Simulation summary

Formula, Case, Method, Remark, "Product-complex free energy at 25 °C, referenced to the free reactants [kJ mol⁻¹]"
the aqueous cleavage of the In-P bond of In(OH)2(H2O)-PH2 (a cluster model of InP) by HF, "3 further explicit waters, etchant at 1 mol/L, a path on which the metal first binds the new group", ωB97M-V/C-PCM//B3LYP-D4, this method missed its lab check; includes the metal's uptake of water; the metal may hold too few waters, -16.0
P-O bond-breaking step in PSG wet etching by water alone (cluster model PO(OH)2-OSi(OH)3), "model with 3 extra explicit waters, reacting associatively in pure water", ωB97M-V/C-PCM//B3LYP-D4, this method missed its lab check, -5.3
"the aqueous cleavage of the Si-C bond of SiF3-CH=CH2 (a cluster model of a low-k film, as made or after a plasma) by water", "3 further explicit waters, in pure water, associative path", r2SCAN-D4/SMD//B3LYP-D4, this method missed its lab check, -79.4
the aqueous cleavage of the B-N bond of B(NH2)(OH)-NHB(NH2)2 (a cluster model of boron nitride) by water (helped by H3PO4), "3 further explicit waters, etchant at 1 mol/L, associative path", LC-ωPBE-D3(BJ)/SMD//B3LYP-D4, this method missed its lab check, -64.1